Simulation summary

compound & symmetry & case & method & remark & result \\
\hline
HgZn₂Se₃(100) & Imm2 & 4.1 Å thick & PBE+D3(BJ) & - & ionization potential 5.58 eV \\
FeNiB2 & P21/m & (010) surface, 9.0 Å film & PBEsol & doubtful & mean NN distance 1.920 angstrom; film thickness (nucleus to nucleus) 7.449 angstrom; closest atom–atom distance 1.757 angstrom \\
ZrTi₂N₃ & P3̄m1 & - & PW91 & - & N(E) within ~0.4 eV of E_F 0.373 states/eV per atom \\
β-bismuth monoiodide & - & Te(I) defect (site 2 of 2), substituted fraction x = 1/12 & r²SCAN+D3(BJ) & doubtful: the moment doesn't fit the electron count, so bands are partly filled on this k-mesh & net μ_spin per cell 0.500 Bohr magnetons; largest atomic spin magnetic moment 0.173 Bohr magnetons \\